Calculated properties

We ran ωB97M-V//ωB97X-D3(BJ) on gaseous CoCp(py) (name: (cyclopentadienyl)(pyridine)cobalt) (remark: spin-contaminated) and found that its proportion of C 2p character in the extra electron's orbital in the optimised anion structure is 61 %, its proportion of N 2p character in the extra electron's orbital in the optimised anion structure is 21 %, its proportion of Co 3d character in the extra electron's orbital in the optimised anion structure is 14 % and its r_rms of the extra electron's orbital in the relaxed anion is 2.2 Å.